| formula | symmetry | system | theory | remark | result |
|---|---|---|---|---|---|
| MnTa2S4Se2 | P3m1 | V substituting for Ta (site 1 of 2), 1 in 8 | r2SCAN meta-GGA | not the ground state; doubtful: the cells may differ in a second way, such as a distortion that only some of them made, so their differences needn't come from the stated change | density of states within about 0.4 eV of the Fermi level 0.380 states/eV per atom; spin polarisation near the Fermi level 17.47 %; net spin moment of the cell 15.16 μB |
| Ga9Sc2Ti | P4/mmm | Si_Ga (site 4 of 4), 1/18 substitution | HSE06 hybrid DFT | - | density of states within about 0.4 eV of the Fermi level 0.353 states/eV per atom |